DFT results

Compound; Space group; Case; Functional; Result
KB6; Pm-3m; -; r2SCAN, for the best-conducting or the mean polarisation; "interband onset energy (interband ε₂ = 1, best-conducting or average polarisation) 0.36 eV; lowest plasmon energy for the most conductive or the average polarisation 2.11 eV"
BiSnPd2; Pmmn, no. 59; -; r2SCAN+rVV10; total magnetic moment per atom 0.0 Bohr magnetons per atom
VCa5O6; C2/m, no. 12; -; r2SCAN+U; V/N 13 Å³/atom
antimony orthophosphate; P2_1/m, no. 11; -; r2SCAN+rVV10; V/N 13 Å³/atom
Bi4Sc5Te; I4/m, no. 87; -; DFT (r2SCAN); "ratio of the two largest principal plasma energies (smaller/larger) 1; solar-weighted absorptance of a planar surface 57 %; light transmittance τ_v of a layer of thickness 10 nm under daylight illumination 28 %; plasmonic figure of merit −ε′/ε″ at 633 nm 0.00; spectral reflectance at 633 nm 44 %; 633 nm reflectivity contrast between light polarizations 0 points"
MgBi3O7; Pnma, no. 62; -; DFT (r2SCAN); total magnetic moment per atom 0.0 Bohr magnetons per atom
Zn3SrO4; Cm, no. 8; -; DFT (r2SCAN); "modulus of elasticity in shear 35 GPa; elastic modulus 84 GPa"
LaYO4; Cm, no. 8; -; phonons at Γ and the response to a field (r2SCAN); "ε_s (AMSET input) 14.3; effective polar optical phonon energy 62 meV"
ZnZr8N4; I4/m; -; DFT (r2SCAN); E_form -1.3 eV per atom
Bi2LaO4I; P4/mmm, no. 123; temperature: 300, mass of: I, mass: 35.5; Boltzmann equation in r2SCAN+rVV10, with I's mass set to 35.5; "average lattice thermal conductivity at room temperature (BTE, r2SCAN) with the atomic mass of one element changed 6.32 W m⁻¹ K⁻¹; lattice thermal conductivity along the most conductive direction at room temperature (BTE, r2SCAN, atomic mass of one element changed) 8.75 W m⁻¹ K⁻¹; smallest principal component of the lattice thermal conductivity tensor at room temperature from the Boltzmann transport equation with r²SCAN and a modified mass for one element 1.46 W m⁻¹ K⁻¹; κ_lat anisotropy ratio (max/min) at room temperature from the r2SCAN phonon BTE with mass substitution on a single element 5.99; direction-averaged κ_L at room temperature without isotope scattering (r2SCAN phonon BTE, modified atomic mass for one element) 6.32 W m⁻¹ K⁻¹; r²SCAN BTE mode-averaged phonon linewidth normalized by frequency at room temperature with mass substitution on one element 3.04 %"
CuHf2Ge2; C2/m, no. 12; -; DFT (r2SCAN); total magnetic moment per atom 0.0 Bohr magnetons per atom
Cd5Te4S; R3m, no. 160; -; hybrid DFT (HSE06); "HSE06 lattice thermal conductivity in the a direction at room temperature from the phonon BTE 4.03 W m⁻¹ K⁻¹; HSE06-BTE κ_l ∥ b at room temperature 4.03 W m⁻¹ K⁻¹; HSE06 lattice thermal conductivity κ_lat in the c direction at room temperature from the phonon Boltzmann equation 3.99 W m⁻¹ K⁻¹; phonon mean free path at 50% cumulative lattice thermal conductivity at room temperature (BTE, HSE06) 176.2 nm; directionally averaged lattice thermal conductivity κ_L of the isotopically pure crystal at room temperature from the HSE06 phonon BTE 4.06 W m⁻¹ K⁻¹; four-phonon scattering rate normalized to the total rate for heat-carrying phonons at room temperature (BTE at the HSE06 level) 23.9 %"
α-Ga2O3; R-3c; (0001) surface; DFT (r2SCAN); IP 7.0 eV
Bi2Ge3O9; P63/m; -; an optimally tuned hybrid (PBE-based, with a spin-orbit correction); calculated smallest vertical gap minus fundamental gap at the optimally tuned hybrid level 0.00 eV
AuCu3-type In3Y; -; (211) surface plane; DFT (r2SCAN); surface energy σ 0.8 J/m²
GaMg3; Pm-3m, no. 221; -; r2SCAN, with independent particles; "film extinction coefficient at 365 nm 3.71; real part of the film's complex refractive index at 365 nm 0.78"